Simulation summary

1. α-cristobalite SiO2(101) with 4.9 OCH3 per nm², surface Si atom (bonded to 4 O; 2.3 Å below the surface's top heavy atom; one of 4 alike): r²SCAN ΔSCF on r²SCAN+rVV10 geometries (remark: its lab check passed, but had no case like this) Si 2p3/2 ionization potential (IP, relative to vacuum, aligned to one experimental line) 107.43 eV, Si 2p3/2 core-level shift with respect to the substrate line -0.18 eV, initial-state term of ΔEB(Si 2p3/2) relative to the substrate line -0.20 eV, ΔBE_final(Si 2p3/2) vs. substrate peak 0.02 eV
2. clean NiSi(010) surface (indexed in Pnma with b as the shortest axis), surface Si atom (bonded to 4 Ni and Si, and to Al of the adsorbate; 0.1 Å above the adsorbate-free surface's top heavy atom; one of 2 alike) beside reacted AlHMe2 (split into CH4Al (on Ni and Si) and CH3 (on Si)), at a coverage of 0.89/nm²: RPBE ΔSCF on r²SCAN+rVV10 geometries (remark: its lab check passed, but had no case like this; the thin slab distorts; the surface is metastable, as it has a lower form; other products may be lower) Si 2p3/2 core-level binding energy relative to EF (calibrated against one experimental peak) 98.87 eV, Si 2p3/2 core-level shift with respect to the substrate line -0.81 eV
3. bare CoSi2(111), ending in a Si-Co-Si trilayer, Si atom (in C8H21N2Si; bonded to H and 2 N, and to Co of the surface) of reacted SiH2(NHtBu)2 (split into C8H21N2Si (on Co and Si) and H (on Co and Si)), coverage 0.91 per nm²: PBEsol ΔSCF on r²SCAN+rVV10 geometries (remark: its lab check passed, but had no case like this; other products may be lower) Si 2p3/2 core-level binding energy relative to EF (calibrated against one experimental peak) 100.34 eV, Si 2p3/2 core-level shift with respect to the substrate line 0.77 eV
4. Si(100)-p(2×2) (clean, buckled dimers), surface Si atom (bonded to 3 Si, and to Cl of the adsorbate; 0.3 Å below the adsorbate-free surface's top heavy atom) beside reacted SiH3Cl (split into SiH3 (on Si) and Cl (on Si)), at a coverage of 0.85/nm²: r²SCAN ΔSCF on r²SCAN+rVV10 geometries (remark: its lab check passed, but had no case like this; other products may be lower) Si 2p3/2 binding energy (referenced to the vacuum level of the adsorbate-free surface, calibrated to one measured line) 105.06 eV, Si 2p3/2 core-level shift with respect to the substrate line 0.82 eV, initial-state term of ΔEB(Si 2p3/2) relative to the substrate line 0.61 eV, ΔBE_final(Si 2p3/2) vs. substrate peak 0.21 eV
5. amorphous Al2O3 with 7.2 OH per nm², Si atom (bonded to C and 3 Cl, and to O of the surface) of intact adsorbed Si(nPr)Cl3, coverage 0.90 per nm²: PBEsol ΔSCF on r²SCAN+rVV10 geometries (remark: its lab check passed, but had no case like this; one small patch, and a learned potential made the glass; the surface is metastable, as it has a lower form; at best metastable, as a reacted form is lower; a bond of the surface opens) Si 2p3/2 binding energy (referenced to the vacuum level of the adsorbate-free surface, calibrated to one measured line) 107.77 eV
6. bare (001) surface of C54-TiSi2, surface Si atom (bonded to 2 Si and 3 Ti, and to 2 C of the adsorbate; 0.1 Å below the adsorbate-free surface's top heavy atom) beside intact adsorbed CoCp(CO)2, at a coverage of 0.64/nm²: RPBE ΔSCF on r²SCAN+rVV10 geometries (remark: its lab check passed, but had no case like this; the thin slab distorts; the surface is metastable, as it has a lower form; at best metastable, as a reacted form is lower; a bond of the surface opens) Si 2p3/2 core-level binding energy relative to EF (calibrated against one experimental peak) 99.57 eV, Si 2p3/2 core-level shift with respect to the substrate line 0.49 eV
7. bare Mo(110) surface, Si atom (in ClSi; bonded to Cl, and to 4 Mo of the surface) of reacted SiCl4 (split into ClSi (on Mo) and 3 × Cl (on Mo)), at a coverage of 0.89/nm²: PBEsol ΔSCF on r²SCAN+rVV10 geometries (remark: its lab check passed, but had no case like this; other products may be lower) Si 2p3/2 core-level binding energy relative to EF (calibrated against one experimental peak) 99.33 eV
8. bare Ir(111) surface, Si atom (bonded to H and 3 N) of intact adsorbed SiH(NMe2)3, at a coverage of 0.98/nm²: RPBE ΔSCF on r²SCAN+rVV10 geometries (remark: its lab check passed, but had no case like this; at best metastable, as a reacted form is lower) Si 2p3/2 core-level binding energy relative to EF (calibrated against one experimental peak) 101.11 eV
9. bare Ru(0001) surface, Si atom (bonded to O and 3 C) of intact adsorbed SiMe3(OMe), at a coverage of 0.99/nm²: r²SCAN ΔSCF on r²SCAN+rVV10 geometries (remark: its lab check passed, but had no case like this; the hole is probably overscreened in this small cell) Si 2p3/2 core-level binding energy relative to EF (calibrated against one experimental peak) 101.35 eV